compound & case & theory & remark & result \\
\hline
short-circuited Pd(001)/wurtzite Al0.67Sc0.33N(0001)/Pd(001) capacitor & N = 8 cation planes, ordered zigzag-chain alloy, fcc Pd electrodes strained to the film, atomically sharp single-domain model, at the interface P is directed toward & r2SCAN+rVV10 & not checked against measurements; the electrode is strained by up to 6.7%; an electrode reconstructed & distance from the film's outermost cations to the electrode's first plane 2.10 Å; buckling of the electrode's first plane 0.67 Å; Bader charge of the nearer half of the electrode -4.86 e/nm²; mean Bader charge of the film's outermost N -2.15 e; greatest height of the film's N beyond its outermost cations -0.45 Å \\
baddeleyite-type HfO2 & Nb substitutional on Hf next to a La substitutional on Hf (NbHf–LaHf), global-minimum configuration found for each charge state & DD-r2SCAN & not checked against measurements & relaxation volume (charge -1, Fermi level at the valence band top) 12.6 Å³; relaxation volume (charge -1, Fermi level at the conduction band bottom) 11.4 Å³ \\
interstitial O defect in the near-interface region of a SiO2/4H-SiC(1-100) stack & located 4.7 Å inside the amorphous SiO2 layer from interface 2, coordinated by 1 O + 1 Si at charge 0 and by 2 Si at charge -2 & TASK & one site in one model; the same calculation in HSE06 missed its lab check & effective correlation energy U (charge -1) 0.35 eV \\
the reaction AlH2* + NiCl2* → AlH2Cl* + NiCl* on Al-terminated NiAl(100) & - & harmonic transition-state theory on RPBE//rev-vdW-DF2 & a lower minimum than the products' lies just after the saddle & log10 of the backward rate constant in s⁻¹ (300 °C, per site at unit coverages) 6.4 \\
clean tantalum (110) surface & ordered monolayer of the amine C6H7N (R-NH2 → RNH2*, R = phenyl), Γ = 5.21 molecules nm⁻², 2/cell & BEEF-vdW on rev-vdW-DF2 geometries & this kind of calculation missed its lab check; such changes were mostly too negative; not every molecule is bonded to the surface & change in work function on coating -1.37 eV \\
bare Rh(111) surface & C atom (in C5H4; bonded to 2 C, and to 3 Rh of the surface) of the adsorbed product of the step C5H5* → C5H4* + H* (earlier: Cp is adsorbed alone), adsorbed at an areal density of 1.01/nm² & RPBE ΔSCF on r2SCAN+rVV10 geometries & not checked against measurements; the product may have lower forms & core-level C 1s binding-energy shift (relative to C bonded to H and 2 C in gaseous CpH, C-C 1.35 to 1.46 Å, after adding the adsorbate-free surface's work function) -1.45 eV \\
solid Fe(C7H5Cl2)(C5H5) (C7H5Cl2 has SMILES ClC(Cl)=C[c-]1cccc1) & molecular solid, space group: P21/c, formula units per primitive cell: 4 & r2SCAN-D4//rev-vdW-DF2 & the same calculation in rev-vdW-DF2 missed its lab check on differences between like compounds; melting and decomposition are ignored; this method overstates metal-organics' vapor pressures, on average over tenfold & log10 of the vapor pressure in Pa (25 °C) 0.8; log10 of the vapor pressure in Pa (50 °C) 2.0; log10 of the vapor pressure in Pa (100 °C) 4.0; log10 of the vapor pressure in Pa (150 °C) 5.4; sublimation temperature at a vapor pressure of 1 Torr 326 K \\
indium zinc oxide (amorphous, 1 In per 3 Zn) & O atom (bonded to 3 In and 1 Zn; 3.76 Å from the defect) at an O vacancy holding one H (charge -1; as H on metal; the missing O was bonded to 1 In and 3 Zn; nearest metals Zn at 1.3 Å, In at 2.0 Å, Zn at 2.1 Å, Zn at 2.3 Å and Zn at 3.1 Å) & r2SCAN meta-GGA & not checked against measurements; a learned potential made the glass; it may ionize in a larger cell; metals trap two of the electrons, and in HSE06 such forms are almost never as stable as charge +1; without the cell's charged background, about 0.2 eV higher per unit of positive charge; with the core hole its sign may differ & initial-state O 1s binding-energy shift (relative to its element's mean in the defect-free film) -0.10 eV; initial-state O 1s binding-energy shift (relative to the same atom without the defect) -0.18 eV \\
clean Au(111) surface after uptake of 4.6 Cl atoms/nm² & reaction Cl(g) → Cl(surface), surface unit cell of 0.87 nm² & RPBE//r2SCAN+rVV10 & r2SCAN+rVV10 missed its lab check & mean reaction energy (from zero up to this coverage) -1.81 eV \\
amorphous phase of GeS2 & reaction Ge-S + H2 → Ge-H + H-S of one molecule with one Ge-S bond, scission of one 2.14 Å bond chosen for its low-energy product, with 3 S around the attacked germanium and 2 Ge subtending 104° at the leaving sulfur & rev-vdW-DF2 on r2SCAN+rVV10 geometries & the same calculation in r2SCAN+rVV10 missed its lab check on reaction energies; a learned potential made the glass; the attacked bond doesn't fully break & reaction energy (from the free gas and the empty glass, negative if favourable) -0.48 eV \\
amorphous In-Zn oxide (In:Zn = 1:1) & Zn atom (bonded to 4 O; 3.81 Å from the defect) at an O vacancy holding one H (charge +1; as H on metal; the missing O was bonded to 3 In; nearest metals In at 1.9 Å, In at 2.3 Å, In at 2.6 Å, Zn at 3.3 Å and Zn at 3.3 Å) & HSE06 on r2SCAN geometries & such values missed their lab check; a learned potential made the glass; includes a lasting rearrangement of the glass & quadrupole coupling C_Q of ⁶⁷Zn 35.5 MHz \\
monoclinic (P21/c) HfO2 with Ag on 6.25% of the cation sites and compensating vacancies on 4.69% of the O sites & stress-free, one quasi-random Hf30Ag2O61 cell & DFT-LDA & not checked against measurements & energy relative to the polar Pca21 phase -43.3 meV per formula unit \\